Task: estimate the GGA-PBEsol result for Ge substituting for N (next to 3 Zr) in Zr3Si3N8 [R3] (1 in 16).
Answer: computed widest gap near the Fermi level 0.571 eV and computed gap between filled and empty levels 0.000 eV

Task: estimate the r²SCAN result for a neutral Te-site vacancy (next to 3 Cd and 1 Zn) in ordered Cd0.5Hg0.25Zn0.25Te [Pm] (32 atoms per supercell).
Answer: mean outward shift of the defect site's first shell of neighbours -0.314 Å and largest shift of a host atom 1.393 Å

Task: estimate the GGA-PBEsol result for a Mn atom occupying a Mo lattice site (next to 8 Mo) in NbMo3 [Fm-3m] (doped with 4.17% manganese).
Answer: density of states within about 0.4 eV of the Fermi level 0.554 states/eV per atom

Task: estimate the r2SCAN+rVV10 result for neutral Al on the Ni site in Co2NiAgAl4 [Cmmm] (32 atoms per supercell).
Answer: density of states within about 0.4 eV of the Fermi level 0.459 states/eV per atom

Task: estimate the HSE result for CsTiTeSe [Cc].
Answer: density 3.992 g/cm³, mean distance to the nearest neighbour 2.848 Å, lattice constant a 8.239 Å, lattice constant b 13.55 Å, lattice constant c 6.250 Å and β of the conventional cell 112.5 °

Q: What does r²SCAN give for the (100) surface of Sc3AuO6 [P-1] (6.4 Å film)?
A: The electron affinity is 3.56 eV.

Q: What does GGA-PBEsol give for an Al atom occupying a Si lattice site in Pt5AgSi [P4/mmm] (1 of 4 replaced)?
A: The density of states within about 0.4 eV of the Fermi level is 0.738 states/eV per atom.

Q: What does GGA-PBEsol give for ordered ScTi3As0.5P1.5 [Amm2]?
A: The formation energy is -1.11 eV/atom.

Task: estimate the HSE result for neutral Ga on the Zn site (site 1 of 2) in Zn3GaO4 [I-42m] (relative to the pure elements, supercell of 32 atoms) (remark: doubtful: it includes the strain energy of another functional's geometry).
Answer: formation energy 1.00 eV

Q: What does HSE give for neutral Ti on the Zr site in ordered Zr0.5Ti0.5N [I4_1/amd] (relative to the pure elements, supercell of 32 atoms) (remark: doubtful: it includes the strain energy of another functional's geometry)?
A: The formation energy is 0.18 eV.

Task: estimate the r2SCAN+D3(BJ) result for ordered GeTe0.5S0.5Se [P2_1].
Answer: hole mass (harmonic mean over directions) 0.847 m_e

Q: What does HSE give for Y2SnC (10-10) [P6_3/mmc] (15.5-Å-thick slab)?
A: The density of states within about 0.2 eV of the Fermi level is 0.278 states/eV per atom.